In2Ga2SSe3 (space group Pm, monoclinic), neutral vacancy on the Ga sublattice (next to 1 Ga, 2 S and 1 Se), 32-atom supercell, elemental reference states by r²SCAN+D3(BJ) -> energy of formation 2.93 eV
TiW2NbO8 (space group Cmmm), (100) surface, 10.1 Å film by HSE06 hybrid DFT (remark: doubtful: it includes the strain energy of another functional's geometry) -> E_surf 1.06 J/m2
Si6C5Ge (space group C222, orthorhombic), P at the C position (site 3 of 3), 1 out of 20 by GGA-PBEsol -> calculated HOMO-LUMO gap 0.000 eV
Ta4WRu (110) (space group P4/mmm, tetragonal), 9.0 Å slab by HSE06 hybrid DFT -> calculated energy band gap 0.00 eV